crystal	symmetry	method	remark	E_f [eV per atom]
cubic SrLu₂S₄	Fd3̄m	DFT-PBEsol	-	-2.05
tetragonal ordered K₀.₅Na₁.₅Se	P4̄m2	AM05	-	-1.09
ScLiSSe	R3m	DFT (r2SCAN)	-	-1.90
SrMgZnN2	I4mm	DFT-PBEsol	-	-0.42
ZnPbP2	I-42d	DFT (r2SCAN)	-	-0.09
tetragonal TiHfNiAu	P4mm	DFT (r2SCAN)	-	-0.39
tetragonal ScLi₂Sb	P4/mmm	PET-OMAD-S (machine-learned potential)	-	-0.55
rhombohedral Ba₂Cd₃Ag	R3̄m	DFT-PBEsol	-	-0.25
monoclinic MgAu₂Al	Cm	hybrid DFT (HSE06)	doubtful: it includes the strain energy of another functional's geometry	-0.45
tetragonal MgLa₂SiO₆	I4/m	WC	doubtful: it includes the strain energy of another functional's geometry	-3.34
tetragonal CuIn₃N₂S₂	P4̄m2	MACE-MPA-0 (machine-learned potential)	-	-0.16
Rh6CuNiAl4	I4/mmm	rev-vdW-DF2	doubtful: it includes the strain energy of another functional's geometry	-0.69